Relaxed structures from a DFT study of the reaction C2H6ClOSi* + H* → C2H7ClOSi at a full inhibitor layer of dichlorodimethylsilane (bound by SiMe2Cl2 + H* → SiC2H6Cl* + HCl; 3.3 per nm²) on amorphous HfO2 with 6.7 OH per nm²

They can include metastable forms and reference structures, such as a clean host or a free molecule. Learned potentials proposed many of the starting structures, and made any amorphous part.

A slab (C8Cl4H34Hf28O63Si4), relaxed in r2SCAN+rVV10 with the first 49 atoms held:
141
Lattice="11.0452 0 0 -0.3012 10.8186 0 0 0 32.5" pbc="T T F"
H 3.936 6.808 6
O 4.147 7.473 6.655
H 0.503 1.544 7.021
H 2.618 3.776 7.005
O 1.034 0.885 7.479
O 1.971 3.436 7.627
H 6.892 8.544 7.691
O 1.544 9.102 7.869
O 9.528 8.735 8.066
Hf 3.057 7.979 8.209
H 4.377 10.627 8.22
O 2.018 6.307 8.3
O 4.565 9.685 8.312
O 6.901 8.257 8.61
Hf -0.088 9.996 8.559
O 10.165 4.413 8.75
Hf 2.333 1.742 8.914
O 4.261 1.958 8.916
Hf 1.026 4.792 8.981
H 6.879 6.044 8.958
O 9.872 0.572 9.287
O 6.962 5.309 9.578
O 7.571 2.533 9.751
Hf 8.725 8.243 9.782
O 1.72 0.124 9.932
Hf 5.617 9.168 10.042
O 1.548 3.061 10.13
Hf 8.717 4.309 10.109
O 3.958 7.954 10.117
Hf 5.618 2.347 10.356
O 9.403 6.454 10.389
O 10.53 9.066 10.431
O 5.564 0.263 10.567
Hf 8.797 1.012 10.78
O 7.66 9.826 10.836
O 0.983 5.385 10.872
O 5.046 4.194 10.951
O 6.887 7.56 10.973
O 9.74 2.813 11.216
Hf 6.206 5.764 11.69
O 1.466 8.172 11.661
Hf 0.733 10.249 11.7
Hf -0.152 6.857 11.828
Hf 0.517 3.438 11.92
O 7.726 4.499 11.956
O 4.279 2.079 12.061
O 6.846 1.814 12.203
Hf 3.387 7.977 12.179
O 5.192 9.052 12.168
O 9.97 0.189 12.257
O 1 1.495 12.345
O 4.183 6.138 12.374
Hf 5.187 0.313 12.65
O 10.277 5.046 12.585
O 2.786 10.192 12.581
Hf 4.056 3.949 12.821
O 9.39 8.12 12.829
Hf 7.368 8.651 12.773
O 2.071 4.034 13.144
O 6.782 6.84 13.456
O 6.733 10.439 13.492
Hf 7.432 3.185 13.573
O 5.796 4.335 13.615
O 0.439 9.916 13.731
O 0.387 6.87 13.901
Hf 10.771 1.074 13.979
O -0.057 3.162 14.186
O 8.85 1.788 14.315
O 3.002 8.104 14.265
O 4.491 0.075 14.556
Hf 10.244 5.153 14.565
O 3.847 2.787 14.779
O 8.265 4.752 14.804
Hf 10.135 8.62 14.766
Hf 2.255 10.115 14.755
O 6.478 1.866 14.909
H 4.988 6.233 14.991
O 7.85 8.676 14.984
Hf 7.87 0.209 15.144
O 1.55 1.235 15.056
Hf 1.874 3.351 15.084
O 3.175 5.229 15.182
Hf 7.494 6.586 15.414
Hf 1.856 6.843 15.382
O 9.567 10.527 15.355
O 9.55 6.84 15.615
O 0.753 5.019 15.803
O 5.447 6.202 15.849
Hf 4.836 1.535 15.94
O 0.959 8.665 15.862
O 3.442 0.036 16.689
O 6.618 0.233 16.817
H 8.515 3.304 16.979
Hf 4.125 5 16.978
H 4.708 8.807 17.022
O 2.584 3.408 17.148
H 10.101 4.111 17.096
O 5.301 3.244 17.197
H 10.874 1.813 17.271
O 2.728 6.616 17.256
O 7.472 6.129 17.411
H 3.009 0.027 17.547
H 1.011 0.562 17.579
C 9.204 3.823 17.651
H 8.447 8.681 17.705
C 0.566 1.463 17.996
H 5.844 3.22 18.002
C 5.19 8.733 17.999
H 2.62 7.037 18.12
H 5.66 7.752 18.07
Si 6.442 10.083 18.146
H 8.906 10.34 18.141
C 8.203 9.529 18.349
H 9.509 3.131 18.435
Si 8.349 5.266 18.444
Si 1.804 2.771 18.452
H 0.482 4.769 18.785
H 4.415 8.807 18.762
H 0.025 1.193 18.909
O 4.426 5.428 18.894
H 10.148 6.884 18.893
C 1.064 4.128 19.449
H 8.365 9.215 19.381
C 9.425 6.339 19.506
Cl 3.236 1.786 19.59
Cl 6.357 0.476 19.783
Cl 7.13 4.195 19.807
H 1.82 4.756 19.914
H 8.814 7.07 20.036
H 6.494 7.288 19.982
H 0.406 3.744 20.232
H 9.97 5.759 20.25
Si 4.39 6.048 20.386
Cl 2.686 7.334 20.409
C 5.834 7.134 20.835
H 5.502 8.11 21.194
H 3.165 4.208 21.542
H 6.418 6.655 21.624
C 4.068 4.793 21.709
H 4.91 4.099 21.768
H 3.976 5.299 22.672

A slab (C6Cl3H27Hf28O62Si3), relaxed in r2SCAN+rVV10 with the first 49 atoms held:
129
Lattice="11.0452 0 0 -0.3012 10.8186 0 0 0 32.5" pbc="T T F"
H 3.936 6.808 6
O 4.147 7.473 6.655
H 0.503 1.544 7.021
H 2.618 3.776 7.005
O 1.034 0.885 7.479
O 1.971 3.436 7.627
H 6.892 8.544 7.691
O 1.544 9.102 7.869
O 9.528 8.735 8.066
Hf 3.057 7.979 8.209
H 4.377 10.627 8.22
O 2.018 6.307 8.3
O 4.565 9.685 8.312
O 6.901 8.257 8.61
Hf -0.088 9.996 8.559
O 10.165 4.413 8.75
Hf 2.333 1.742 8.914
O 4.261 1.958 8.916
Hf 1.026 4.792 8.981
H 6.879 6.044 8.958
O 9.872 0.572 9.287
O 6.962 5.309 9.578
O 7.571 2.533 9.751
Hf 8.725 8.243 9.782
O 1.72 0.124 9.932
Hf 5.617 9.168 10.042
O 1.548 3.061 10.13
Hf 8.717 4.309 10.109
O 3.958 7.954 10.117
Hf 5.618 2.347 10.356
O 9.403 6.454 10.389
O 10.53 9.066 10.431
O 5.564 0.263 10.567
Hf 8.797 1.012 10.78
O 7.66 9.826 10.836
O 0.983 5.385 10.872
O 5.046 4.194 10.951
O 6.887 7.56 10.973
O 9.74 2.813 11.216
Hf 6.206 5.764 11.69
O 1.466 8.172 11.661
Hf 0.733 10.249 11.7
Hf -0.152 6.857 11.828
Hf 0.517 3.438 11.92
O 7.726 4.499 11.956
O 4.279 2.079 12.061
O 6.846 1.814 12.203
Hf 3.387 7.977 12.179
O 5.192 9.052 12.168
O 9.983 0.191 12.251
O 1.008 1.512 12.373
O 4.188 6.14 12.383
O 10.298 5.052 12.62
O 2.778 10.19 12.582
Hf 5.17 0.315 12.668
Hf 7.397 8.693 12.734
Hf 4.056 3.934 12.839
O 9.41 8.13 12.818
O 2.059 4.112 13.184
O 6.845 6.84 13.38
O 6.741 10.454 13.474
Hf 7.435 3.178 13.58
O 5.787 4.343 13.661
O 0.442 9.92 13.743
O 0.376 6.884 13.94
Hf 10.768 1.068 14.004
O -0.044 3.17 14.22
O 8.848 1.776 14.308
O 3.053 8.077 14.263
O 4.497 0.053 14.557
O 3.734 2.677 14.641
Hf 10.263 5.162 14.613
O 8.276 4.767 14.732
Hf 10.145 8.601 14.77
Hf 2.273 10.15 14.771
O 6.481 1.861 14.912
O 7.854 8.677 14.929
Hf 7.851 0.202 15.146
O 1.508 1.222 15.112
Hf 1.879 3.353 15.079
H 4.814 7.347 15.06
Hf 7.433 6.598 15.263
O 3.275 5.127 15.4
Hf 1.922 6.846 15.415
O 9.551 10.51 15.369
O 9.472 6.837 15.661
O 5.41 6.925 15.701
O 0.818 5.055 15.835
O 0.966 8.626 15.87
Hf 4.83 1.639 15.962
O 3.423 0.073 16.685
O 6.606 0.188 16.828
O 5.021 3.372 16.906
Hf 4.61 5.289 16.866
O 6.836 5.634 17.142
O 3.025 6.985 17.139
H 2.818 0.241 17.414
Cl 9.156 3.678 17.598
Cl 1.985 2.765 17.852
H 2.862 7.471 17.948
H 4.724 8.671 17.873
H 6.343 8.006 18.033
H 9.43 6.945 18.226
Si 7.8 5.092 18.353
H 0.738 5.655 18.429
Si 6.307 10.44 18.356
C 5.642 8.724 18.462
H 8.729 10.099 18.555
O 3.87 5.066 18.742
C 8.801 6.511 19.006
H 8.573 0.902 19.091
C 7.98 10.669 19.115
H 6.242 3.429 19.26
Si 2.591 4.299 19.3
Cl 5.25 0.826 19.397
C 1.056 5.321 19.417
H 8.131 7.287 19.387
H 5.432 8.433 19.494
C 6.844 4.236 19.679
H 0.245 4.726 19.842
H 9.445 6.194 19.827
H 1.217 6.194 20.055
H 6.167 4.934 20.177
H 8.003 10.327 20.152
H 7.527 3.82 20.423
H 3.833 2.728 20.733
C 2.933 3.333 20.838
H 2.098 2.681 21.102
H 3.091 4.032 21.665
